| Crystal | Space group | System | Functional | Calculated band-gap energy [eV] | lab value |
|---|---|---|---|---|---|
| YHOS | P2_1/m | (010)-oriented surface, 5.8 Å thick | DFT (r2SCAN) | 3.0 | - |
| LaZnAl | C2/m | (100) surface, 7.6 Å film | hybrid DFT (HSE06) | 0.0 | - |
| Bi6Se2S4Te3 | Cm | - | DFT (r2SCAN) | 0.9 | - |
| ilmenite LiNbO3 | - | - | M08-SO | 8.7 | LiNbO3 (trigonal, R3c): band gap 4.2 eV (single crystal) |